First-principles data

Crystal  Space group  System  Theory  Remark  Result
o-HfO2  Pca21  Y-for-Hf substitution, charge 0, spin 1/2, about C1 symmetry, nucleus: Y with 7 O at 2.15 to 2.43 Å, part of the defect, 4.67 Å from the atom with the most spin  HSE06 hybrid DFT  a lower, rearranged state exists; the defect's images may have set the spin's place; the electron may be partly the host's own; the isotropic part lacks core polarization  principal ⁸⁹Y hyperfine value (smallest in size) -0.98 MHz; principal ⁸⁹Y hyperfine value (middle in size) -1.02 MHz; principal ⁸⁹Y hyperfine value (largest in size) -5.95 MHz
h-BN  P63/mmc  Si on B's site next to interstitial H, at the measured lattice, charge +1, spin 1/2, about Cs symmetry, nucleus: N with 1 H at 1.03 Å, 2 B at 1.52 Å and 1 Si at 1.80 Å, 1.8 Å from the atom with the most spin  PBEsol on HSE06 geometries  this charge is never the stable one  isotropic ¹⁴N hyperfine coupling a 36.8 MHz; axial ¹⁴N hyperfine coupling b (A∥ = a + 2b) 2.91 MHz; quadrupole coupling eQVzz/h of ¹⁴N 1.63 MHz; net spin on the atom (in its Voronoi cell) 0.060 electrons
In-Ga-Zn oxide (amorphous, 10:1:1 metal atomic ratio)  -  In atom (neighbours O at 2.06, 2.08, 2.12, 2.15 and 2.49 Å; nearest metal In at 3.17 Å; 3.2 Å from the defect) at interstitial H (charge +1; as a hydroxyl; nearest metals In at 2.5 Å, In at 2.6 Å, In at 2.6 Å, In at 2.7 Å and In at 3.2 Å)  HSE06 ΔSCF on r2SCAN geometries  not checked against measurements; a learned potential made the glass; without the cell's charged background, about 0.2 eV higher per unit of positive charge  core-level In 3d binding-energy shift (relative to its element's mean in the defect-free film) 0.31 eV
MFM capacitor at V = 0 (film: Pca21 Hf0.5Zr0.5O2 (001), both electrodes: Mo (110))  -  8 cation planes thick, ordered alloy, bcc Mo strained to fit the film, abrupt single-domain model, polarization counted from cubic fluorite, with Sr in place of all the outermost cations and 1 O removed for each outermost cation at its top interface, polarized away from the top interface, at the interface that the polarization points toward  r2SCAN+rVV10  not checked against measurements; the film reconstructed here  areal density of contacts from the film's O to the electrode's Mo 11.4 per nm²; shortest length of contacts from the film's O to the electrode's Mo 2.09 Å; mean length of contacts from the film's O to the electrode's Mo 2.17 Å; areal density of contacts from the film's Hf to the electrode's Mo 13.9 per nm²; shortest length of contacts from the film's Hf to the electrode's Mo 2.80 Å; mean length of contacts from the film's Hf to the electrode's Mo 3.29 Å
orthorhombic Sb2Se3  Pnma  Ge-for-Se substitution, at the 4c position, 3 × Sb at ⟨d⟩ = 2.87 Å  DD-RSH-CAM  a further charge may be stable  highest stable charge 4 e; lowest stable charge -2 e
ordered Ga0.125Al0.875N  Cm  Au-for-Al substitution, chemically ordered alloy, 2a site, 4 N neighbors, mean bond length 1.90 Å  r2SCAN meta-GGA  -  distance from the Au atom to its nearest neighbour, N (charge +2) 2.06 Å; displacement of the Au atom from the lattice site (charge +2) 0.02 Å; distance from the Au atom to its nearest neighbour, N (charge +1) 2.13 Å; displacement of the Au atom from the lattice site (charge +1) 0.03 Å; distance from the Au atom to its nearest neighbour, N (charge 0) 2.14 Å; displacement of the Au atom from the lattice site (charge 0) 0.04 Å
Ta4N3  I4/mmm  Nb at an interstitial site, rock-salt (B1) derivative with ordered vacancies  RPBE on r2SCAN geometries  not checked against measurements  solution energy (against bulk Nb) 8.48 eV
zinc-blende GaP  F-43m  O on P's site next to interstitial H, charge 0, atom: P with 4 Ga at 2.33 to 2.35 Å, 3.1 Å from the defect  r2SCAN meta-GGA  -  Bader charge of P (ground state) -0.80 e; change in the Bader charge of P (from the perfect crystal) 0.00 e
InF3(01-12)  -  reaction In(acnac)* + F* + Hacnac(g) → In(acnac)2* + HF(g) (acnac = 4-iminopent-2-en-2-olate) at a top In atom (originally bonded to 6 F), 1.17 nm² cell  HSE06-D3(BJ)//r2SCAN+rVV10  not checked against measurements; a state may be metastable; crowded by its periodic images  reaction energy of the ligand's uptake -0.16 eV
diffusion of the pair of substitutional Zr and a vacancy on Si sites along the (114)[1-10] symmetric tilt grain boundary in C11b WSi2  -  -  RPBE  not checked against measurements; may be too low, as the bulk's cell is small  migration barrier in the easiest direction minus the bulk's, plus the segregation energy -2.22 eV
Al3Ti  I4/mmm  defect pair of C at an interstitial site and a vacancy on the Al sublattice, Al vacancy on the 4d site, D0_22 structure  RPBE  not checked against measurements  formation energy relative to that of C's most stable site (extreme Al-rich limit, where a native defect costs no energy) 2.19 eV; formation energy relative to that of C's most stable site (extreme Ti-rich limit, where a native defect costs no energy) 1.59 eV; formation energy relative to that of C's most stable site (chemical potentials midway between their two extremes) 1.89 eV
monoclinic Ga2O3  -  defect pair of a Li-for-Ga substitution and a S-for-O substitution, charge 0, on the Ga site with 4 O at 1.84 to 1.87 Å and the O site with 3 Ga at 1.84 to 1.94 Å, atom: S with 1 O at 1.73 Å, 2 Ga at 2.29 to 2.52 Å and 1 Li at 2.52 Å, part of the defect  r2SCAN meta-GGA  -  Bader charge of S (ground state) -0.06 e